Computed values

YAgZn in P6₃/mmc by DFT-r2SCAN → ε2^inter(3 eV) 5.0, ε2^inter(5 eV) 5.4
MoCoZn₂ in P4mm by DFT-r2SCAN → ε2^inter(3 eV) 30, ε2^inter(5 eV) 8.9
YMg₆Ag₆ in Immm by DFT-r2SCAN → ε2^inter(3 eV) 6.7, ε2^inter(5 eV) 3.8
Na₂Cu₂SnS₄ in C2/m by DFT-r2SCAN → ε2^inter(3 eV) 1.5, ε2^inter(5 eV) 6.9
CaLaCu₄ in Immm by DFT-r2SCAN → ε2^inter(0.5 eV) 85, ε2^inter(0.75 eV) 47, ε2^inter(1 eV) 31, ε2^inter(1.25 eV) 25, ε2^inter(1.5 eV) 19, ε2^inter(2 eV) 9.1
LiPaNi₄ in F-43m by DFT-r2SCAN → ε2^inter(0.5 eV) 125, ε2^inter(0.75 eV) 55, ε2^inter(1 eV) 37, ε2^inter(1.25 eV) 23, ε2^inter(1.5 eV) 37, ε2^inter(2 eV) 24
Mo₂Co₃Ir₃ in P-6m2 by DFT-r2SCAN → ε2^inter(0.5 eV) 66, ε2^inter(0.75 eV) 58, ε2^inter(1 eV) 49, ε2^inter(1.25 eV) 50, ε2^inter(1.5 eV) 48, ε2^inter(2 eV) 51
ZrNbW₆ in P4/mmm by DFT-r2SCAN → ε2^inter(3 eV) 20, ε2^inter(5 eV) 20
LaPd5Sn in P4/mmm by DFT-r2SCAN → ε2^inter(0.5 eV) 9.8, ε2^inter(0.75 eV) 11, ε2^inter(1 eV) 23, ε2^inter(1.25 eV) 26, ε2^inter(1.5 eV) 24, ε2^inter(2 eV) 22
Zr₃TiRh₂ in P4mm by DFT-r2SCAN → ε2^inter(0.5 eV) 91, ε2^inter(0.75 eV) 55, ε2^inter(1 eV) 33, ε2^inter(1.25 eV) 33, ε2^inter(1.5 eV) 32, ε2^inter(2 eV) 30
Ti₃Ru₂Ag in P4/mmm by DFT-r2SCAN → ε2^inter(3 eV) 27, ε2^inter(5 eV) 11
Pt3Sn4 in C2/m by DFT-r2SCAN → ε2^inter(0.5 eV) 35, ε2^inter(0.75 eV) 42, ε2^inter(1 eV) 34, ε2^inter(1.25 eV) 28, ε2^inter(1.5 eV) 25, ε2^inter(2 eV) 24